First-principles data

Crystal, Symmetry, Functional, Result
Cs₃U₂NpS₉, P3̄m1, r²SCAN+rVV10, μ_0M_s 0.027 T
Np₂Zr₂O₅Se₂, I4/mmm, r2SCAN, μ_0M_s 0.46 T
RbAlUS₄, P1̄, r²SCAN+rVV10, μ_0M_s 0.13 T
NbMnB₄, P6/mmm, r2SCAN, μ_0M_s 0.63 T; degree of spin polarisation at the Fermi energy -3 %
Cs₄UGe₈O₂₀, P2₁/c, r²SCAN+U, μ_0M_s 0.041 T
Ba₂SrTcO₆, P2₁/c, r2SCAN, μ_0M_s 0.075 T; degree of spin polarisation at the Fermi energy 100 %
Co₂₁In₂B₆, Fm3̄m, r2SCAN, μ_0M_s 1.14 T; degree of spin polarisation at the Fermi energy -53 %
CuCoMnSe3, P21/m, r²SCAN+rVV10, μ_0M_s 0.13 T; degree of spin polarisation at the Fermi energy 55 %
Ra₂ReF₈, C2/m, r2SCAN, μ_0M_s 0.16 T
CaLa₃Ir, C2, r2SCAN, μ_0M_s 0.022 T; degree of spin polarisation at the Fermi energy 2 %
NaAgPuCl₅, C2/c, r²SCAN+rVV10, μ_0M_s 0.26 T
Na5Am3O8, R-3m, r2SCAN, μ_0M_s 0.83 T; degree of spin polarisation at the Fermi energy 100 %